DFT results

Formula & Space group & Functional & ħω_po [meV] \\
\hline
orthorhombic Na$_{6}$LaSb$_{3}$ (sodium lanthanum antimonide) & Immm, No. 71 & phonons at Γ and the response to a field (r²SCAN) & 13 \\